{"formula": "Cu2MgS2", "sg": "P-3m1, No. 164", "xc": "r2SCAN meta-GGA", "me* (∥ ab) [m_0]": 0.23, "electron effective mass along c [m_0]": 0.17}
{"formula": "NdCrGe3", "sg": "P63/mmc", "xc": "r2SCAN meta-GGA", "Drude plasma frequency [eV]": 2.13, "rms band velocity at the Fermi level [×10⁵ m/s]": 3.91, "product of resistivity and mean free path [×10⁻¹⁶ Ω m²]": 46.0, "minimum plasma frequency [eV]": 1.33, "maximum plasma frequency [eV]": 2.43, "electrical resistivity times electron mean free path (ρ·λ) for transport along the best axis [×10⁻¹⁶ Ω m²]": 35.6}
{"formula": "Ca(BF4)2", "sg": "C2/c, No. 15", "xc": "r²SCAN shifted to the HSE06 gap", "static index of refraction (electronic only)": 1.29, "optical dielectric constant": 1.67, "refractive index at a wavelength of 589 nm": 1.30, "double refraction at long wavelengths": 0.012, "birefringence at 589 nm": 0.012, "reciprocal dispersive power": 140, "experimental value": "Ca(BF4)2 (Pbca): refractive index 1.36 (single crystal, at 589 nm, middle principal value), size of the birefringence 0.002 (single crystal, at 589 nm)"}
{"formula": "vacancy-ordered double perovskite Cs2NbCl6", "xc": "r²SCAN+rVV10", "absolute value of eQV_zz/h at the niobium nucleus [MHz]": 113, "highest NQR transition frequency for Nb [MHz]": 18.8, "Cl-site Vzz [×10²¹ V/m²]": 7.03, "EFG asymmetry (Cl)": 0.45, "absolute value of eQV_zz/h at the chlorine nucleus [MHz]": 13.9, "highest NQR transition frequency for Cl [MHz]": 7.18}
{"formula": "Ba3SrAu3", "sg": "P21/m", "xc": "r2SCAN meta-GGA", "g(EF) [per eV per atom]": 0.65}
{"formula": "Si(NH3)2F4", "sg": "P21/c, No. 14", "xc": "r²SCAN+rVV10", "mh* at 3° from [101] [m_0]": 1.7, "hole effective mass along [010] [m_0]": 7.5, "mh* at 16° from [10−1] [m_0]": 12}
{"formula": "La4AgZn3", "sg": "P4/mmm, No. 123", "xc": "r2SCAN meta-GGA", "La–Zn nearest-neighbor distance [Å]": 3.24, "La–Ag nearest-neighbor distance [Å]": 3.31}
{"formula": "Rb2NaGaO3", "sg": "C2/m", "xc": "r2SCAN meta-GGA", "Na-site Vzz [×10²¹ V/m²]": -1.01, "EFG asymmetry (Na)": 0.91, "absolute value of eQV_zz/h at the sodium nucleus [MHz]": 2.54, "highest NQR transition frequency for Na [MHz]": 1.43, "Ga-site Vzz [×10²¹ V/m²]": 8.66, "EFG asymmetry (Ga)": 0.27}
{"formula": "VTc", "sg": "Pm-3m, No. 221", "xc": "r2SCAN meta-GGA", "position of the reflectivity dip [nm]": 670, "reflectance at the local minimum of the reflection spectrum [%]": 55}
{"formula": "SrHgAl", "sg": "Imm2, No. 44", "xc": "r2SCAN meta-GGA", "V/N [Å^3/atom]": 26.2}
{"formula": "Pd7InAs2", "sg": "I4/mmm", "xc": "r2SCAN meta-GGA", "4s orbital population per As atom (occupied states)": 1.6, "occupied As 4s band center relative to the Fermi level [eV]": -12.32, "4p orbital population per As atom (occupied states)": 3.5, "occupied As 4p band center relative to the Fermi level [eV]": -4.96}
{"formula": "La3NpP2N8", "sg": "P-3m1, No. 164", "xc": "r2SCAN meta-GGA", "average net Bader charge per La atom [e]": 1.98, "average net Bader charge per Np atom [e]": 2.33, "average net Bader charge per P atom [e]": 3.54, "average net Bader charge per N atom [e]": -1.92}
{"formula": "Y5Pd2Te2", "sg": "Cmce, No. 64", "xc": "r²SCAN+rVV10", "bulk resistivity times mean free path along the axis where the product is largest [×10⁻¹⁶ Ω m²]": 44.8}
{"formula": "BaAu2Sn2", "sg": "I4/mmm", "case": "119Sn Mössbauer spectrum", "xc": "r2SCAN meta-GGA", "tin isomer shift referenced to SnO2 or CaSnO3 [mm/s]": 2.03, "quadrupole splitting (QS) at the Sn site [mm/s]": -0.65, "Sn-site Vzz [×10²¹ V/m²]": 7.82, "EFG asymmetry (Sn)": 0.00}
{"formula": "Cs3LiMn2Br9", "sg": "P-3m1, No. 164", "xc": "r²SCAN+U+rVV10", "Mn–Br nearest-neighbor distance [Å]": 2.57, "Li–Br nearest-neighbor distance [Å]": 2.72, "Cs–Br nearest-neighbor distance [Å]": 3.73}
{"formula": "Mn4Pd5Ag", "sg": "Pmmm, No. 47", "xc": "r2SCAN meta-GGA", "volume dependence of the magnetic moment, ∂ln m/∂ln V": 0.36, "bulk modulus under hydrostatic loading [GPa]": 139}
{"formula": "FeNi7Pd2", "sg": "P2/m, No. 10", "xc": "r2SCAN meta-GGA", "V/N [Å^3/atom]": 11.7}
{"formula": "Ta4Co4Si7", "sg": "I4/mmm, No. 139", "xc": "r2SCAN meta-GGA", "volume dependence of the magnetic moment, ∂ln m/∂ln V": 14.9, "bulk modulus under hydrostatic loading [GPa]": 235}
{"formula": "BaCo2S3", "sg": "Cmcm, No. 63", "xc": "r2SCAN meta-GGA", "average Bader volume per Ba atom [Å^3]": 27.7, "average Bader volume per Co atom [Å^3]": 11.8, "average Bader volume per S atom [Å^3]": 27.1}
{"formula": "YIrAl2", "sg": "Cmcm", "case": "193Ir Mössbauer spectrum", "xc": "r2SCAN meta-GGA", "isomeric shift of iridium referred to Ir metal [mm/s]": 1.25}
{"formula": "Rb2La2PaSe6", "sg": "C2/m, No. 12", "xc": "r²SCAN+rVV10", "electron effective mass mn* (density of states) [m_0]": 4.9, "NC (300 K) [per cm³]": 2.7e+20, "ΔE to next CB (same spin) [eV]": 0.00, "spin splitting between the conduction band edges [eV]": 0.12, "DOS effective mass m*_DOS (holes) [m_0]": 13, "hole effective density of states (Nv) at 300 K [per cm³]": 1.2e+21}
{"formula": "BaLaPd2Sb2", "sg": "P-3m1", "xc": "r²SCAN+rVV10", "absolute value of eQV_zz/h at the lanthanum nucleus [MHz]": 4.51, "highest NQR transition frequency for La [MHz]": 0.966, "Pd-site Vzz [×10²¹ V/m²]": 8.50, "EFG asymmetry (Pd)": 0.00, "absolute value of eQV_zz/h at the palladium nucleus [MHz]": 136, "highest NQR transition frequency for Pd [MHz]": 40.7}
{"formula": "La2TlGe2", "sg": "P4/mbm", "xc": "r2SCAN meta-GGA", "reflectance at a wavelength of 450 nm [%]": 50, "reflectance at a wavelength of 550 nm [%]": 51, "reflectance at a wavelength of 633 nm [%]": 54, "reflectance at a wavelength of 650 nm [%]": 54}
{"formula": "Y5Cu2Te2", "sg": "Cmce", "xc": "r²SCAN+rVV10", "g(EF) [per eV per atom]": 0.67}
{"formula": "TmHBrCl", "sg": "P63mc", "xc": "r²SCAN+rVV10", "Tm–H nearest-neighbor distance [Å]": 2.13, "Tm–Cl nearest-neighbor distance [Å]": 2.73, "H–Br nearest-neighbor distance [Å]": 2.85}
{"formula": "Sc4AuCBi", "sg": "Cmcm, No. 63", "xc": "r2SCAN meta-GGA", "absorptive part of the interband relative permittivity at 0.5 eV": 36, "absorptive part of the interband relative permittivity at 0.75 eV": 30, "absorptive part of the interband relative permittivity at 1 eV": 20, "absorptive part of the interband relative permittivity at 1.25 eV": 17, "absorptive part of the interband relative permittivity at 1.5 eV": 14, "absorptive part of the interband relative permittivity at 2 eV": 13}
{"formula": "Rb5LaO4", "sg": "Pmmn, No. 59", "xc": "r²SCAN+rVV10 shifted to the HSE06 gap", "direct absorption edge (α = 1 μm⁻¹) [eV]": 3.82, "calculated excess of the optical onset over the energy gap [eV]": 1.02, "direct absorption edge (α = 10 μm⁻¹) [eV]": 4.43, "direct contribution to the absorption coefficient at 589 nm [per μm]": 0.00, "maximum theoretical PV efficiency for a 0.5-micrometer-thick absorber (direct absorption only) [%]": 1.1}
{"formula": "CsF3", "sg": "R-3m", "xc": "r²SCAN shifted to the HSE06 gap", "static index of refraction (electronic only)": 1.81, "optical dielectric constant": 3.26, "refractive index at a wavelength of 589 nm": 1.90, "double refraction at long wavelengths": 0.978, "birefringence at 589 nm": 1.175, "direct absorption edge (α = 1 μm⁻¹) [eV]": 4.23}
{"formula": "Sm3BeCrS7", "sg": "P63", "xc": "r2SCAN meta-GGA", "V/N [Å^3/atom]": 20.8}
{"formula": "Pt2HfSi", "sg": "Cmcm, No. 63", "xc": "r2SCAN meta-GGA", "Pt 5d contribution to N(EF) in states per eV per Pt atom": 0.24, "Hf 5d contribution to N(EF) in states per eV per Hf atom": 0.50, "Si 3p contribution to N(EF) in states per eV per Si atom": 0.26}
{"formula": "Tl2SrNpF8", "sg": "Pmmm, No. 47", "xc": "r2SCAN meta-GGA", "total magnetic moment per atom [Bohr magnetons per atom]": 0.25}
{"formula": "CsHP2O6", "sg": "P-1, No. 2", "xc": "r2SCAN meta-GGA", "me* [m_0]": 0.53}